Formula & Theory & Remark & Thermochemical onset at 0 K [eV] \\
\hline
gas-phase dissociative electron attachment e⁻ + SiMe2(iPr) → SiMe(iPr) + CH3⁻ & r2SCAN-D4//ωB97X-D3(BJ) & not checked against measurements & 2.94 \\
the gas-phase dissociative ionization e⁻ + CoOI2 → CoI2 + O⁺ + 2 e⁻ & PBE0-D3(BJ)//ωB97X-D3(BJ) & not checked against measurements; a ground state's spin is unsure; an electronic state is unsure & 15.70 \\